At the strained cells' levels (r²SCAN, without spin-orbit coupling) level, the barium silver indium oxide Ba2AgInO4 [P4/mbm, No. 127] (temperature: 600, bands: hse06, carriers: holes, doping: 19) shows a holes' deformation potential of 2.0 eV.
At the r2SCAN meta-GGA level, cesium dititanate [C2/m, No. 12] shows a magnetic moment of 0.00 μB/atom.
At the r2SCAN meta-GGA level, the cadmium zinc sulfide Cd3ZnS4 [I-42m, No. 121] shows an electronic permittivity by r2SCAN of 5.51.
At the HSE06 hybrid DFT level, the calcium lanthanum gold fluoride Ca2LaAuF8 [I4/mmm, No. 139] shows a computed band gap of 3.76 eV.